First-principles data

orthorhombic H1 Ni1 S2 in Pmn2₁
functional: rev-vdW-DF2
reflectance at 589 nm: 45.26 %
refractive index at 589 nm: 2.465
extinction coefficient at 589 nm: 2.451
refractive index at 193 nm: 1.606
extinction coefficient at 193 nm: 0.918

L12 Pd₃Sn in Pm-3m, under biaxial strain of +1.5% in the (111) plane
functional: PBEsol
reflectance at 589 nm: 68.77 %
refractive index at 589 nm: 3.220
extinction coefficient at 589 nm: 4.841
refractive index at 193 nm: 1.416
extinction coefficient at 193 nm: 1.828

trigonal Cd3 Pb2 Sn1 Te6 in P3m1
functional: PBEsol
reflectance at 589 nm: 62.93 %
refractive index at 589 nm: 4.807
extinction coefficient at 589 nm: 4.260
refractive index at 193 nm: 1.262
extinction coefficient at 193 nm: 2.010

MgTaCo4Ga2 in P4/mmm
functional: r²SCAN
reflectance at 589 nm: 49.93 %
refractive index at 589 nm: 3.885
refractive index at 193 nm: 1.884

trigonal Ga1 Hf2 Ni4 Zn1 in P-3m1, -1.6% [1-100] uniaxial strain
functional: PBEsol
reflectance at 589 nm: 48.05 %
refractive index at 589 nm: 2.711
extinction coefficient at 589 nm: 2.665
refractive index at 193 nm: 1.371
extinction coefficient at 193 nm: 2.276

In3Al3PSb5 in Pmm2, on the lattice of In3Ga3PSb5
functional: r²SCAN
reflectance at 589 nm: 65.75 %
refractive index at 589 nm: 3.534
extinction coefficient at 589 nm: 4.552
extinction coefficient at 193 nm: 2.300

tetragonal Co1 La5 Sn1 in P4/mmm, under biaxial strain of -1.2% in the (001) plane
functional: r²SCAN
reflectance at 589 nm: 58.38 %
refractive index at 589 nm: 2.783
extinction coefficient at 589 nm: 3.527
refractive index at 193 nm: 0.837
extinction coefficient at 193 nm: 2.109

Pd2Cu2Sn in C2/m, +3% biaxial strain in the (001) plane
functional: PBEsol
reflectance at 589 nm: 54.66 %
refractive index at 589 nm: 1.868
extinction coefficient at 589 nm: 2.873
refractive index at 193 nm: 1.514
extinction coefficient at 193 nm: 1.855

trigonal Nb3 S8 Ti1 in P-3m1
functional: r²SCAN+D3(BJ)
reflectance at 589 nm: 38.31 %
refractive index at 589 nm: 2.266
extinction coefficient at 589 nm: 2.007
refractive index at 193 nm: 1.736
extinction coefficient at 193 nm: 2.161

tetragonal Ba2 O1 Sc2 Sn2 in I4/mmm, with the lattice vectors of Ba₂Y₂Sn₂O
functional: r²SCAN
reflectance at 589 nm: 38.69 %
refractive index at 589 nm: 3.212
extinction coefficient at 589 nm: 1.793
refractive index at 193 nm: 0.934
extinction coefficient at 193 nm: 1.578

monoclinic As2 Ta1 in C2/m, shear strain of +0.75% between the [010] and [001] directions
functional: PBEsol
reflectance at 589 nm: 49.00 %
refractive index at 589 nm: 4.840
extinction coefficient at 589 nm: 1.963
refractive index at 193 nm: 1.717
extinction coefficient at 193 nm: 2.714

cubic In1 Pd1 in Pm-3m, under biaxial strain of +2.4% in the (110) plane
functional: r²SCAN
reflectance at 589 nm: 48.30 %
refractive index at 589 nm: 1.825
extinction coefficient at 589 nm: 2.478
extinction coefficient at 193 nm: 2.176